* (11-20)-oriented Ga5N2P2As surface in R3m, 3.6 Å thin film: DFT-r2SCAN (remark: doubtful: it includes the strain energy of another functional's geometry) surface energy σ 0.35 J/m2
* (010)-oriented W2MoGe3Si3 surface in Cm, 4.6 Å thin film: DFT-PBEsol (remark: doubtful: it includes the strain energy of another functional's geometry) surface energy σ 2.11 J/m2
* (110)-oriented MoCrAl surface in I4mm, 11.0 Å thin film: SevenNet-l3i5 (machine-learned potential) surface energy σ 1.94 J/m2
* (110)-oriented TiNbGe4 surface in F222, 6.5 Å thin film: DFT (LDA) (remark: doubtful: it includes the strain energy of another functional's geometry) surface energy σ 1.69 J/m2
* (110)-oriented ScVAl2 surface in Pmmm, 6.9 Å thin film: DFT-PBE (remark: doubtful: it includes the strain energy of another functional's geometry) surface energy σ 1.42 J/m2
* (11-20)-oriented InAlAsSb surface in R3m, 6.5 Å thin film: DFT-PBE surface energy σ 0.41 J/m2
* (111)-oriented K2MoCl6 surface in Fm-3m, 11.2 Å thin film: PET-OMat-S (machine-learned potential) surface energy σ 0.04 J/m2
* W3Mo2 in Fmmm, (010) surface, 4.5 Å film: optB88-vdW (remark: doubtful: it includes the strain energy of another functional's geometry) surface energy σ 3.10 J/m2